DFT results

tetragonal In3Co in No. 136; linear response in r2SCAN; r2SCAN electron-phonon coupling constant λ including any spin-orbit correction 0.20
tetragonal Nb2Ba3S7 in No. 139; linear response in r2SCAN; r2SCAN electron-phonon coupling constant λ including any spin-orbit correction 0.31
cubic InY3N in No. 221; linear response in r2SCAN; r2SCAN electron-phonon coupling constant λ including any spin-orbit correction 0.21
Sc4SiS2 in Cmc21, spin-orbit: if heavy; linear response in r2SCAN; r2SCAN electron-phonon coupling constant λ including any spin-orbit correction 0.38
orthorhombic Ga3PdLa2 in No. 26, spin-orbit: if heavy; linear response in r2SCAN; r2SCAN electron-phonon coupling constant λ including any spin-orbit correction 0.75
orthorhombic PdMg4Y in No. 51; linear response in r2SCAN; r2SCAN electron-phonon coupling constant λ including any spin-orbit correction 0.29
cubic PdAsSe in No. 198; linear response in r2SCAN; r2SCAN electron-phonon coupling constant λ including any spin-orbit correction 0.52
tetragonal Ti2GeH in No. 140; linear response in r2SCAN; r2SCAN electron-phonon coupling constant λ including any spin-orbit correction 0.28
hexagonal Zr2Se in No. 194; linear response in r2SCAN; r2SCAN electron-phonon coupling constant λ including any spin-orbit correction 0.31
hexagonal BeCu3Mg2 in No. 194; linear response in r2SCAN; r2SCAN electron-phonon coupling constant λ including any spin-orbit correction 0.28
orthorhombic Al2Y5O2 in No. 74; linear response in r2SCAN; r2SCAN electron-phonon coupling constant λ including any spin-orbit correction 0.46
4H-Ag; linear response in r2SCAN; r2SCAN electron-phonon coupling constant λ including any spin-orbit correction 0.15